When K2PbNi2(CN)4 [I4/mmm] is calculated with DFT (r2SCAN) (remark: the magnetic order is undecided), the net moment is 0.01 μB/atom.
When CNCl [Pmmn] is calculated with HSE06+D3, the net moment is 0.00 μB/atom.
When SnP2O6Cl2 [P-3] is calculated with r²SCAN+rVV10, the net moment is 0.00 μB/atom.
We ran DFT (r2SCAN) on BaAu7As [P4/nmm] and found that its net moment is 0.00 μB/atom.
We ran DFT (PBE) on Ba3Cu2Te4 [I-42d] and found that its net moment is 0.00 μB/atom.
When Na4CuO4 [C2/m] is calculated with DFT (r2SCAN), the net moment is 0.11 μB/atom.
We ran DFT (r2SCAN) on K2Li2PdH4 [I4/mmm] and found that its net moment is 0.00 μB/atom.
When Yb3(PO4)2 [R-3m] is calculated with DFT (PBE), the net moment is 0.00 μB/atom.
When YFe2B2 [I4/mmm] is calculated with DFT (r2SCAN) (remark: the magnetic order is undecided), the net moment is 0.59 μB/atom.
When TaMoBe4 [F-43m] is calculated with DFT (r2SCAN), the net moment is 0.00 μB/atom.
We ran r²SCAN+rVV10 on NaMn2AsTe [P3m1] and found that its net moment is 0.00 μB/atom.
We ran DFT (r2SCAN) on K2PtSbAs [P21] and found that its net moment is 0.00 μB/atom.